DFT results

cubic perovskite STO was studied in GW (G₀W₀@PBE), where its computed minimum direct energy gap equals 3.582 eV. Measurements on SrTiO3 (Pm-3m) find a smallest direct gap of 3.75 eV (cubic perovskite, Γ-Γ).
Within GGA-PBEsol, Al3PtLa in I4mm is found to have a density of states N(E) averaged over approximately EF ± 0.2 eV of 0.503 states/eV per atom.